Calculated properties

Mg5CuZn4 (P4/mmm, tetragonal) by r2SCAN -> number of 3d electrons per copper atom in filled states 9.9, E_F-referenced center of mass of the occupied Cu 3d partial DOS -3.31 eV, number of 3d electrons per zinc atom in filled states 10, E_F-referenced center of mass of the occupied Zn 3d partial DOS -7.72 eV
EuCdSn (P63mc, hexagonal) by r2SCAN -> bulk resistivity times mean free path along the axis where the product is largest 169 ×10⁻¹⁶ Ω m², transport spin polarization 56 %
Y3Ni2Ga9 (Immm, orthorhombic) by r2SCAN -> Y 4d partial density of states at the Fermi level per eV per Y atom 0.56, Ni 3d partial density of states at the Fermi level per eV per Ni atom 0.34, Ga 4s partial density of states at the Fermi level per eV per Ga atom 0.032, Ga 4p partial density of states at the Fermi level per eV per Ga atom 0.16
C6H4MoN6O8Zn2 (I-42m, tetragonal) by r2SCAN+rVV10 -> d_NN(C–H) 1.08 Å, d_NN(O–N) 1.23 Å, d_NN(C–N) 1.34 Å, d_NN(Mo–O) 1.76 Å, d_NN(Zn–O) 1.96 Å